Simulation summary

With HISS+SOC, we obtain for an isolated sheet of BiSF (Pnma) (3-layer-thick film) an electron effective mass of 1.00 electron masses.

Calculations on an isolated sheet of PdSeO3 (palladium selenite) (C2/m) (3-layer-thick film) with MS0 yield an electron effective mass of 1.03 electron masses.

Calculations on Tl2MnSiSe4 (I-42m) with r2SCAN meta-GGA (remark: not the ground state) yield an electron effective mass of 0.31 electron masses.

Calculations on Cs2CaZn2Se4 (C2/m) with r²SCAN+SOC yield an electron effective mass of 0.26 electron masses.

With HLE16, we obtain for Cs2TlSb (Imm2) an electron effective mass of 1.13 electron masses.

Calculations on KNbO3 (potassium niobate) (Amm2) with GLLB-SC yield an electron effective mass of 0.65 electron masses.

With r2SCAN meta-GGA, we obtain for ordered In0.8Ga0.2P (I-4m2) an electron effective mass of 0.09 electron masses.

Calculations on HgZn2SSe2 (I-4m2) with GLLB-SC yield an electron effective mass of 0.09 electron masses.

With HSEsol, we obtain for ordered Mg0.2Cd0.4Hg0.4S (Imm2) an electron effective mass of 0.15 electron masses.

With DFT (PBEsol), we obtain for delafossite silver indium oxide (remark: doubtful: the gap is so narrow that the bands may be inverted) an electron effective mass of 0.30 electron masses.

Calculations on an isolated sheet of ordered MoSe0.5Te1.5 (P2/m) (2-layer-thick film) with r²SCAN+rVV10 yield an electron effective mass of 0.67 electron masses.

With r²SCAN-L, we obtain for a sheet of WMoSe2Te2 (Cm) (1 layer) an electron effective mass of 0.52 electron masses.

With rVV10, we obtain for a sheet of Ca2HgI4 (R-3m) (1 layer) an electron effective mass of 0.62 electron masses.

Calculations on ordered In0.25Al0.75Sb (P1) with r2SCAN meta-GGA (remark: doubtful) yield an electron effective mass of 0.20 electron masses.

Calculations on ordered CdS0.4Se0.2Te0.4 (Cm) with DFT (PBEsol) yield an electron effective mass of 0.06 electron masses.

With rev-vdW-DF2, we obtain for an isolated sheet of ordered In0.5Ga0.5S0.25Se0.75 (Pm) (2-layer-thick film) an electron effective mass of 0.17 electron masses.

Calculations on an isolated sheet of Pt3NiO8 (R-3m) (layer count 1) with HISS yield an electron effective mass of 2.68 electron masses.

Calculations on BaSeS (Cmcm) with GLLB-SC yield an electron effective mass of 0.93 electron masses.

With DFT (PBEsol), we obtain for Ra2Bi3SbO12 (C2) (remark: doubtful: the cell isn't fully relaxed) an electron effective mass of 0.40 electron masses.

Calculations on MgBeSn2As4 (I-4) with r2SCAN meta-GGA (remark: doubtful) yield an electron effective mass of 0.09 electron masses.

With DFT (PBEsol), we obtain for Na5RuO4 (C2/m) (remark: doubtful) an electron effective mass of 4.00 electron masses.

Calculations on an isolated sheet of CuS2C2O6F6 (P-1) (layer count 1) with HISS (remark: doubtful) yield an electron effective mass of 5.90 electron masses.

With DFT-LDA, we obtain for Cs2TaVCl12 (P2/m) (remark: doubtful) an electron effective mass of 3.84 electron masses.

With rVV10, we obtain for an isolated sheet of WSSe (Pmma) (2-layer-thick film) (remark: doubtful) an electron effective mass of 0.48 electron masses.

With r2SCAN meta-GGA, we obtain for RbInP (C2/m) an electron effective mass of 0.34 electron masses.

With r2SCAN meta-GGA, we obtain for Na3Ba3Sb2Bi (P-62m) an electron effective mass of 0.24 electron masses.

With optB88-vdW, we obtain for an isolated sheet of ordered HfS1.5Se0.5 (Pm) (layer count 1) an electron effective mass of 0.42 electron masses.

With HSE06+D3, we obtain for an isolated sheet of CaMgSbI (R-3m) (layer count 1) an electron effective mass of 0.25 electron masses.

With r2SCAN meta-GGA, we obtain for SrCa5Se6 (P-62m) an electron effective mass of 0.53 electron masses.

With DFT (PBEsol), we obtain for Sr4Nb3SbO14 (Cm) an electron effective mass of 1.33 electron masses.

Calculations on an isolated sheet of ordered Hf0.75Ti0.25SSe (Pm) (2-layer-thick film) with r²SCAN+D3(BJ) (remark: doubtful) yield an electron effective mass of 0.53 electron masses.

With v2-sregTM, we obtain for Cd2Zn4S3Se3 (Cm) an electron effective mass of 0.14 electron masses.